Simulation summary

HSE03+SOC predicts that tetragonal Mg2AuSn (P4/mmm, tetragonal) has an average vF of 10.04 10⁵ m/s.

HSE06 predicts that tetragonal RuPtNi2 (P4/mmm, tetragonal) (remark: doubtful) has an average vF of 5.696 10⁵ m/s.